Simulation summary

Crystal  Space group  Case  experimental value  Functional  Remark  Electron affinity χ [eV]
monoclinic Ba2MgO3 (010)  #15  2 Ba termination above 2 O, from the bulk band edges  -  DFT (r2SCAN)  -  -0.98
Cs4MnAs2S8  P-1  (010) surface, ending in Cs over S, from the bulk band edges  -  hybrid DFT (HSE06)  -  1.84
cubic caesium cobaltinitrite (Cs3Co(NO2)6)  #202  (111) surface, half a layer of Cs termination above 3 O, from the bulk band edges  -  hybrid DFT (HSE06)  -  1.80
tetragonal CuGa2AsTe2 (001)  #119  half a layer of Cu termination above Te, from the bulk band edges  -  r2SCAN+rVV10  -  4.08
tetragonal BaMn2Bi2 (101)  #139  half a layer of Ba termination above Mn, from the bulk band edges  -  r2SCAN+rVV10  -  2.21
UV3O10  P-1  (100) surface, ending in 2 O over O, from the bulk band edges  -  hybrid DFT (HSE06)  -  5.00
rhombohedral nickel(III) fluoride (NiF3)  #148  (10-11) surface, half a layer of Ni termination above F, from the bulk band edges  -  r2SCAN+U  The electron affinity lies outside the usual range, so it may be wrong  9.33
rhombohedral Ag6VF12 (10-11)  #148  AgF2 termination above Ag, from the bulk band edges  -  DFT (r2SCAN)  -  6.15
trigonal LaAgZnAs2 (11-20)  #156  LaAgZnAs2 termination above LaAgZnAs2, from the bulk band edges  -  hybrid DFT (HSE06)  -  3.19
monoclinic K(H2SO4)(HSO4)  #14  (011) surface, 2 O termination above H, from the bulk band edges  -  hybrid DFT (HSE06)  -  1.09
tetragonal AgCuAl2Te4 (101)  #82  Cu termination above Te, from the bulk band edges  -  r2SCAN+rVV10  -  3.51
orthorhombic ditantalum pentoxide (Ta2O5)  #55  (021) surface, O termination above TaO, from the bulk band edges  Ta2O5 (phase not stated): electron affinity 3.3 eV  DFT (r2SCAN)  -  5.61
Ba2Mg2P3  C2/m  (100) surface, ending in Ba over P, from the bulk band edges  -  r2SCAN+rVV10  -  1.35
BaCoN3  C2/m  (001) surface, ending in N over N, from the bulk band edges  -  hybrid DFT (HSE06)  -  2.50
Sr2Hf3O8  C2/m  (110) surface, ending in O over O and Sr, from the bulk band edges  -  hybrid DFT (HSE06)  -  0.93
tetragonal NdZnAsO (101)  #129  As termination above ZnO, from the bulk band edges  -  hybrid DFT (HSE06)  4f levels left out  3.37